Simulation summary

compound	space group	method	shortest interatomic distance involving Mg [Å]
MgSe2	C2/m	PBEsol	2.702
MgGeO3	P21/m	rev-vdW-DF2	1.978